We ran DFT-HSE06 on S at the O position (S_O) in rhombohedral In2O3 (remark: further charges may be stable) and found that its (4+/2+) defect level above the top of the valence band is 1.14 eV, its (4+/2+) defect level below the bottom of the conduction band is 1.59 eV, its (2+/0) defect level above the top of the valence band is 1.36 eV and its (2+/0) defect level below the bottom of the conduction band is 1.38 eV.